[HSE06] orthorhombic Sb2Se3, As-on-Se substitution, Wyckoff position 4c, coordinated by 5 Sb at an average distance of 3.00 Å (remark: a further charge may be stable; not checked against measurements): highest stable defect charge state = 5 e, lower limit of the stable charge states = -1 e